Calculated properties

* the reaction WF6* + H* → WF5* + HF* on Si-terminated tetragonal WSi2(112): optB88-vdW//rev-vdW-DF2 (remark: this method puts whole depositions too far uphill) ΔE of reaction with adsorbates at infinite separation 0.93 eV
* the reaction Pt(CH2CHCH2)* + H* → Pt* + CH3CHCH2* on Si-terminated PtSi(011) (axes b < a < c): RPBE//rev-vdW-DF2 (remark: this method puts whole depositions too far uphill) ΔE of reaction with adsorbates at infinite separation 0.26 eV